DFT results

Task: estimate the HSE06 result for a (001)-oriented surface of Sr2NbN3 (C2/c, no. 15) (film thickness 18.7 Å).
Answer: calculated smallest direct gap 2.827 eV

Q: What does r2SCAN give for the (10-11) surface of BaGa2Ge2 (P-3m1) (10.0 Å film)?
A: The calculated E_gap is 0.0 eV.

Q: What does r2SCAN give for Pb2TiSnO6 (R3, no. 146)?
A: The unit cell dimension a is 5.306 Å and the unit-cell parameter c is 20.73 Å.

Task: estimate the HSE06 result for a (100)-oriented surface of LaYSbO2 (I4mm, no. 107) (film thickness 5.9 Å).
Answer: calculated E_gap 0.0 eV

Task: estimate the MACE-MPA-0 (machine-learned potential) result for the point defect Ga(Co) (site 2 of 2) in Co3Ni (I4/mmm, no. 139) (sublattice concentration 1/24).
Answer: substitution energy E_sub -0.5 eV

Q: What does r2SCAN+D3(BJ) give for the point defect Vac(Sc)^0 (site 2 of 4) in YSc4AlN6 (Pm, no. 6) (24-atom cell, chemical potentials of the pure elements)?
A: The formation enthalpy is 10.2 eV.

Task: estimate the PBEsol result for the point defect Vac(Au)^0 (10-fold site) in Au4In2Sb (P2_1/m, no. 11) (28-atom host supercell).
Answer: mean density of states in a window of roughly ±0.4 eV centred on EF 0.405 states/eV per atom

Q: What does PBEsol give for the point defect Vac(Ni)^0 (site 4 of 5) in Ni5Cu7 (Pmm2, no. 25) (48-atom host supercell)?
A: The mean density of states in a window of roughly ±0.4 eV centred on EF is 1.036 states/eV per atom, the spin polarisation near the Fermi level is -15.58 %, the net spin magnetisation per cell is 3.334 Bohr magnetons and the largest atomic spin magnetic moment is 0.353 Bohr magnetons.

Task: estimate the LDA result for Li substituting for Si in Fe3Si (Fm-3m) (1 in 8) (remark: doubtful).
Answer: net spin magnetisation per cell 30.79 Bohr magnetons

Q: What does MACE-MPA-0 (machine-learned potential) give for WCo (P-1)?
A: The atomic volume is 13 Å³/atom.

Task: estimate the SOGGA result for the point defect Vac(Mg)^0 (6-fold site) in Mg3Ni4P4 (C2/m, no. 12) (33-atom host supercell).
Answer: mean density of states in a window of roughly ±0.4 eV centred on EF 0.435 states/eV per atom

Q: What does PBEsol give for the point defect Vac(N)^0 (site 1 of 7) in Y2Sc4InN7 (Imm2, no. 44) (28-atom cell, chemical potentials of the pure elements)?
A: The formation enthalpy is 2.2 eV.